orthorhombic FePtCu (Imm2) / EAM (force field) / modulus of rigidity (Hill average): 42.73 GPa / Hill-averaged Young's modulus: 118.5 GPa / Poisson's ratio (Voigt–Reuss–Hill average): 0.387 / longitudinal wave velocity of the polycrystalline aggregate: 4.013 km s⁻¹ / aggregate shear-wave velocity VS: 1.725 km s⁻¹ / Debye temperature (elastic): 252.6 K